DFT results

InGe3N5 (Pna21) / r2SCAN / ΔHf: -0.12 eV atom⁻¹
GaSi2 (gallium silicide) (P-3m1, trigonal) / r2SCAN / ΔHf: 0.33 eV atom⁻¹
K2SrCdSb2 (potassium strontium cadmium antimonide) (Pmc21, orthorhombic) / r2SCAN+rVV10 / ΔHf: -0.78 eV atom⁻¹
Y2MgO4 (yttrium magnesium oxide) (P21/m, monoclinic) / r2SCAN / ΔHf: -3.46 eV atom⁻¹
Zr-Nb-Mn-Fe compound ZrNb2MnFe4 (R3m, rhombohedral) / r2SCAN / ΔHf: -0.04 eV atom⁻¹
Ti2FeCo2Sb3 (titanium iron cobalt antimonide) (P3m1, trigonal) / r2SCAN / ΔHf: -0.34 eV atom⁻¹
GeV3OS4 (P2/m) / r2SCAN+rVV10 / ΔHf: -1.25 eV atom⁻¹
Ir4Si3 (iridium silicide) (R-3m, rhombohedral) / r2SCAN / ΔHf: -0.59 eV atom⁻¹
NiAlTaO6 (nickel aluminum tantalum oxide) (P2/c, monoclinic) / r2SCAN+U / ΔHf: -2.40 eV atom⁻¹
Ni3Fe2O6 (nickel iron oxide) (C2/m, monoclinic) / r2SCAN+U / ΔHf: -1.39 eV atom⁻¹
Th4Pt3AuCdBi (Pm, monoclinic) / r2SCAN / ΔHf: -1.04 eV atom⁻¹
Mn-Co-Ga compound Mn2CoGa (Imm2, orthorhombic) / r2SCAN / ΔHf: -0.24 eV atom⁻¹
ReSi18N30H11 (P1, triclinic) / r2SCAN / ΔHf: -0.96 eV atom⁻¹
ScAlNb2Te6 (scandium aluminum niobium telluride) (P21/c, monoclinic) / r2SCAN+rVV10 / ΔHf: -0.72 eV atom⁻¹
MgTaO (magnesium tantalum oxide) (P21/m, monoclinic) / r2SCAN / ΔHf: -1.93 eV atom⁻¹
BaV3Rh5 (P-1) / r2SCAN / ΔHf: -0.32 eV atom⁻¹